compound & symmetry & system & theory & result \\
\hline
LiClO3 & R-3 & - & optB86b-vdW & net magnetic moment 0.00 μB/atom \\
Tl5Se2Br(001) & I4/mcm & - & band alignment in G0W0 (on r2SCAN's bands) & ionisation energy by G0W0 4.75 eV; electron affinity by G0W0 at the most stable face 3.90 eV \\
BeNi2(001) & I4/mmm & no spin & GGA-PBE & surface energy 2.34 J/m2 \\
NaK2Sb & P6_3/mmc & interstitial hydrogen & the study of a defect (r2SCAN, against HSE06's band edges) & defect's formation energy in mid-gap, under the growth that favours it 1.09 eV \\